First-principles data

crystal	symmetry	system	measured	method	remark	result
Hg3SbS4	P-43m	-	-	HSE06	without LO-TO splitting	highest Γ-point phonon frequency 216 cm⁻¹
Ga2Al3P3As2	R3m	-0.5% biaxial strain in the (0001) plane	-	HSEsol	-	theoretical bandgap 1.76 eV
LaCuOS	Cmme, No. 67	-	LaCuOS (1111): band gap = 3.1 eV (p-type)	HSE06	-	theoretical bandgap 2.44 eV
BeInAlTeSe₃	P1, No. 1	at p = 1.5 GPa	-	r2SCAN	-	longest Se–neighbour distance in the first coordination sphere 2.606 angstrom; volume change -3.197 %
magnesium zinc yttrium silicide (MgZn₃Y₂Si₄)	Fmmm, No. 69	-	-	r²SCAN-L	-	theoretical bandgap 0.00 eV
Sr-Ag-Al compound Sr₂AgAl	Fm3̄m, No. 225	fixed Sr₂AgZn cell	-	HSE06	-	N(E) within ~0.2 eV of E_F 0.657 states/eV per atom; average electron speed at the Fermi level 5.338 10⁵ m/s
cesium magnesium hydride (Cs₂MgH₄)	I4/mmm, No. 139	-	-	AM05	-	minimum optical phonon frequency ω_min at the Γ point (imaginary modes negative) 60.83 cm⁻¹
CaPb2Br6	R-3m	-	-	LDA	-	electron band mass 0.37 mₑ
ordered Mg₀.₇₅Cd₀.₂₅Se	Cmmm, No. 65	-	-	TPSSh	-	theoretical bandgap 1.59 eV
Rb₂SeCl₄IBr	I4mm, No. 107	biaxially strained by -1.2% in the (110) plane	-	PBEsol+D3(BJ)	-	V/N 27.9 Å3/atom
CaIn₂PbI₃Br₃	P1, No. 1	-	-	r2SCAN	-	enthalpy of formation -1.25 eV atom⁻¹
NaPS₂	C2/c, No. 15	-	-	revPBE0	-	theoretical smallest direct gap 2.879 eV